CdZn2O3 [Imm2]
functional: vdW-DF3-opt2
cell volume per atom: 13.3 A^3/atom

NaAlS2 [P-4m2]
functional: HSE06+BSE
refractive index n at 589 nm with electron-hole interaction: 2.206